{"formula": "AlInTa2O8", "sg": "Cm", "xc": "N12", "remark": "doubtful", "conduction-band effective mass [m₀]": 1.99}
{"formula": "Nb5Ir", "sg": "Cmmm", "case": "at 8 GPa", "xc": "PBEsol", "DOS within ~0.2 eV of E_F [states/eV per atom]": 0.572}
{"formula": "SrEu2Al6Ge6", "sg": "P-31m", "xc": "PET-OMat-S (machine-learned potential)", "V/N [A^3/atom]": 23}
{"formula": "W2Mo", "sg": "Cmcm", "case": "biaxially strained by +0.8% in the (001) plane", "xc": "r2SCAN", "DOS within ~0.2 eV of E_F [states/eV per atom]": 0.450, "strain energy per atom [meV/atom]": 3.333, "direction-averaged in-plane stress σ_ip (positive for tension) [GPa]": 3.993}